Simulation summary

r2SCAN meta-GGA predicts that an In vacancy near the interface of Al2O3 on In-terminated InP(001) (6.5 Å into the InP from interface 1, the upper cation-terminated (001) face of InP against Al2O3, at a site bonded to 4 P) (remark: one site in one model; a metastable level in HSE06; the defect moves or rebonds away from this site; not converged with the cell's size; the same calculation in HSE06 missed its lab check) has a transition level above valence band of InP (+1/0) of 0.97 eV.